DFT results

Y12Zr12ON18 (C2/m), no spin by r²SCAN => V/N 15.0 A^3/atom
TlNiS (P4/nmm) by r²SCAN+rVV10 => V/N 19.4 A^3/atom
Bi4Te3Se3 (R3m) by r²SCAN+rVV10 => V/N 32.0 A^3/atom
Na5Sn2 (R-3m) by r²SCAN => V/N 26.9 A^3/atom
ThNb2O7 (Cmcm) by r²SCAN => V/N 13.4 A^3/atom
AlVO4 (P-1) by r²SCAN+U => V/N 11.8 A^3/atom
Mg2GaPN4 (Pmn21) by r²SCANh => V/N 10.9 A^3/atom
Mg3Co3(AsO4)4 (P-1) by r²SCAN+U => V/N 11.2 A^3/atom